DFT results

Y$_{4}$C$_{3}$ in I$\bar{4}$3d / r²SCAN / average linear coefficient of thermal expansion (CTE) at 1000 K: 10.5 ppm/°C / average linear coefficient of thermal expansion (CTE) at 1300 K: 10.6 ppm/°C
Ta3S2 in Aem2, electrons / HSE06 + SOC / Seebeck coefficient α for a doping density of 1e+18/cm³ at 600 K: 5 uV/K / Seebeck coefficient α for a doping density of 1e+19/cm³ at 600 K: -1 uV/K / Seebeck coefficient α for a doping density of 1e+20/cm³ at 600 K: -51 uV/K / Seebeck coefficient α for a doping density of 1e+21/cm³ at 600 K: -31 uV/K